Calculated properties

- monoclinic K<sub>2</sub>PuZrS<sub>4</sub> (space group P2/m): HSE06 computed band gap 0.0 eV
- cubic Cs<sub>2</sub>LiTlF<sub>6</sub> (space group Fm-3m): HSE06 computed band gap 5.5 eV
- orthorhombic LaYCo<sub>2</sub>Ge<sub>4</sub> (space group Amm2): r2SCAN computed band gap 0.0 eV
- monoclinic LaY<sub>2</sub>ScBi<sub>4</sub> (space group P2/m): r2SCAN+rVV10 computed band gap 0.0 eV
- monoclinic ScHf<sub>2</sub>TaC<sub>4</sub> (space group P2/m): HSE06 computed band gap 0.0 eV
- tetragonal VPdPtAu (space group P4mm): r2SCAN computed band gap 0.0 eV
- monoclinic CsZnCrTe<sub>3</sub> (space group P2<sub>1</sub>/m): HSE06 computed band gap 0.8 eV
- tetragonal LiCuTe (space group P4/nmm): HSE06 computed band gap 2.0 eV
- rhombohedral RbOsF<sub>6</sub> (space group R-3): r2SCAN computed band gap 2.3 eV
- NaCu6InO8 (space group Pm-3): HSE06 computed band gap 2.5 eV
- NaMnP2O7 (space group P21): r2SCAN+U computed band gap 1.6 eV
- triclinic C<sub>20</sub>H<sub>15</sub>N<sub>3</sub>O (space group P-1): r2SCAN+rVV10 computed band gap 3.0 eV
- orthorhombic Ba<sub>2</sub>MgSnS<sub>5</sub> (space group Cmc2<sub>1</sub>): HSE06 computed band gap 1.3 eV
- cubic LiGd<sub>2</sub>Ru (space group Fm-3m): r2SCAN computed band gap 0.0 eV
- orthorhombic Ac<sub>2</sub>RhSi<sub>3</sub> (space group Fmmm): r2SCAN computed band gap 0.0 eV
- Rb2Pu3OsO12 (space group P-1): r2SCAN+U computed band gap 0.6 eV